First-principles data

BN in F-43m, Si on B's site next to a vacancy of N, charge -1, spin 1/2, about C1 symmetry, nucleus: B with 4 N at 1.55 to 1.57 Å, 2.48 Å from the atom with the most spin by r2SCAN on HSE06 geometries => boron-11 quadrupole coupling constant (QCC) -0.14 MHz, atomic spin population (Voronoi partitioning) 0.016 electrons